Calculated properties

crystal; space group; functional; remark; result
KSi2P3; C2/c; HSE06+D3; -; calculated band gap E_g 1.64 eV
Mn3Ta2O8; I41/a; rVV10; in its own antiferromagnetic order; net magnetization 0.00 μB/atom